Calculated properties

r²SCAN+rVV10 gives an unsupported 8-cation-layer (111) slab cleaved from ferroelectric o-Hf₀.₅Zr₀.₅O₂ (Pca21) (polarization along the c axis, alternating Hf/Zr layers, per 45 Å² surface cell: 4 adsorbed H₂O per side, 1 H⁺ moved from the positive to the negative side) (remark: not checked against measurements) an average bond distance in metal layer 7 counting from the positively polarised surface of 2.139 Å and an average bond distance in metal layer 8 counting from the positively polarised surface of 2.141 Å.
r²SCAN+rVV10 gives an unsupported 7-cation-layer (011) slab cleaved from ferroelectric o-HfO₂ (Pca21) (polar along c, both faces bare) (remark: not checked against measurements; it may have no barrier to the lower form; only metastable) an average bond distance in metal layer 7 counting from the positively polarised surface of 2.078 Å.